Computed values

* gaseous LaH, name: lanthanum monohydride: ωB97M-V//ωB97X-D3(BJ) (remark: spin-contaminated; not a one-electron transition, so may not be a spectrum's first strong band) contribution of lanthanum 6s atomic orbitals to the molecular orbital that loses an electron on vertical ionization 71 %, contribution of lanthanum 5d atomic orbitals to the molecular orbital that loses an electron on vertical ionization 24 %, hole-orbital weight outside the occupied free-atom shells (vertical ionization) 5 %, root-mean-square radius of the orbital emptied on vertical ionisation 2.3 Å
* gas-phase dissociative electron attachment e⁻ + GaMe2(vinyl) → GaMe(vinyl) + CH3⁻: PBE0-D3(BJ)//ωB97X-D3(BJ) (remark: not checked against measurements) thermodynamic threshold energy at 0 K 3.24 eV
* Mn substituting for Ni at the Σ3 (112)[1-10] symmetric tilt grain boundary in CsCl-type NiAl, 1.24 solute atoms per nm²: PBEsol + Landauer transport (remark: the same calculation in r2SCAN missed its lab check on pure metals' clean boundaries; what a magnetic solute adds depends strongly on the functional; may not be converged) increase in resistance-area product over the clean boundary 0.156 fΩ m², AR 0.437 fΩ m², mean electron reflection probability 31.5 %, Landauer conductance per unit area 0.7203 ×10¹⁵ S/m²
* orthorhombic K2SnBi in Pbcm, crystal structure from r2SCAN, cell edges c, a, b in order of increasing length: PBEsol + Boltzmann transport with a constant mean free path (remark: the same calculation in r2SCAN missed its lab check; without dispersion, so weakly bound layers or chains may lie too far apart; a component's sign depends on the scattering that is assumed; so anisotropic that a polycrystal's value can lie far from the mean) weak-field ordinary Hall coefficient at 295 K with the magnetic field along the a axis -45.7 ×10⁻¹⁰ m³/C, ordinary R_H at 295 K (H ∥ b, low-field limit, negative if electron-like) -26.2 ×10⁻¹⁰ m³/C, initial slope dρ_H/dB of the ordinary Hall resistivity at 295 K for B ∥ c (negative if electron-like) -216 ×10⁻¹⁰ m³/C, direction-averaged initial slope dρ_H/dB of the ordinary Hall resistivity at 295 K (negative if electron-like) -96.0 ×10⁻¹⁰ m³/C
* Au2Be in I4/mmm: PBEsol (remark: not checked against measurements) ρλ along the a axis at constant λ 8.65 ×10⁻¹⁶ Ω m², c-axis ρ₀λ figure of merit in the constant-mean-free-path approximation 8.63 ×10⁻¹⁶ Ω m², orientation-averaged ρ₀λ figure of merit in the constant-mean-free-path approximation 8.64 ×10⁻¹⁶ Ω m²
* orthorhombic molybdenum mononitride (MoN) in Pnma, Ru_N, chemical-potential range limited by precipitation of the pure elements or by vacancies forming spontaneously, without other compounds as competing phases: PBEsol on r2SCAN geometries (remark: not checked against measurements; the perfect host can distort, which makes this less sure) heat of solution of bulk ruthenium at the Mo-rich limit 5.96 eV, heat of solution of bulk ruthenium at the N-rich limit 7.03 eV
* α-molybdenum monoboride, DFT-r2SCAN optimised crystal structure: PBEsol + Boltzmann transport with a constant mean free path (remark: not checked against measurements) orbital MR (B ⊥ I, Bλ = 100 T nm, three-axis average) 1.3 %, orbital MR (B ⊥ I, Bλ = 1000 T nm, three-axis average) 40 %, orbital magnetoresistance with field parallel to current (average of three axes, B times mean free path = 100 T nm) 0.68 %, orbital magnetoresistance with field parallel to current (average of three axes, B times mean free path = 1000 T nm) 17 %
* orthorhombic FeAl6 in Cmcm, at the r2SCAN equilibrium geometry, lattice constants ordered b < a < c: LAK ρλ along the a axis at constant λ 63.3 ×10⁻¹⁶ Ω m², ρ₀λ product along b (constant mean free path approximation) 16.4 ×10⁻¹⁶ Ω m², c-axis ρ₀λ figure of merit in the constant-mean-free-path approximation 18.5 ×10⁻¹⁶ Ω m², product of bulk resistivity and electron mean free path ρ_0λ (constant λ, conductivity averaged over directions) 22.9 ×10⁻¹⁶ Ω m²
* wurtzite AlN with Si on 6.25% of the cation sites and compensating vacancies on 2.08% of the cation sites, (0001) film at -2% biaxial strain, one quasi-random Al44Si3N48 cell: LDA (remark: not checked against measurements) basal-plane static dielectric constant at fixed strain 7.99, static k value along c at fixed strain 9.36
* amorphous SiO2 with 4.1 OH per nm², etch step (*O)3Si(OH) + HF(g) → (*O)3SiF + H2O(g) (HF replacing OH), at a site where one Si atom starts bonded to O at 1.60, O at 1.63, O at 1.64, O at 1.64 Å, 1.45 nm² cell: ωB97M-V//r2SCAN+rVV10 with a CCSD(T) cluster correction (remark: not checked against measurements; one patch of a glass that a learned potential made; one site of one small amorphous model; the surface is metastable, as it has a lower form) E_ads of the reactant prior to reaction (more negative = stronger binding) -0.47 eV, ΔE_r from isolated reactants to desorbed products -0.23 eV, reaction energy before product desorption, relative to the separated reactants -0.53 eV, desorption energy of the product molecule 0.30 eV
* Si(100)-(2×1) with one OH and one H coadsorbed on each dimer in a non-alternating arrangement along the row, In atom (bonded to 3 C, and to O of the surface) of intact adsorbed InMe3, adsorbed at an areal density of 0.85/nm²: r2SCAN ΔSCF on r2SCAN+rVV10 geometries (remark: not checked against measurements) core-level shift (CLS) of In 3d5/2 relative to indium coordinated by 3 C in a free trimethylindium molecule -2.08 eV, initial-state part of the In 3d5/2 shift (relative to In bonded to 3 C in gaseous InMe3) -0.72 eV, final-state (screening) part of the In 3d5/2 shift (relative to In bonded to 3 C in gaseous InMe3) -1.36 eV
* orthorhombic NbRuP in Pnma, at the r2SCAN equilibrium geometry, lattice constants ordered b < a < c: r2SCAN + Boltzmann transport with a constant relaxation time (remark: this method missed its lab check on Hall coefficients for a constant mean free path; so anisotropic that a polycrystal's value can lie far from the mean) weak-field ordinary Hall coefficient at 295 K with the magnetic field along the a axis -0.009 ×10⁻¹⁰ m³/C, ordinary R_H at 295 K (H ∥ b, low-field limit, negative if electron-like) -10.8 ×10⁻¹⁰ m³/C, initial slope dρ_H/dB of the ordinary Hall resistivity at 295 K for B ∥ c (negative if electron-like) -12.2 ×10⁻¹⁰ m³/C, direction-averaged initial slope dρ_H/dB of the ordinary Hall resistivity at 295 K (negative if electron-like) -7.67 ×10⁻¹⁰ m³/C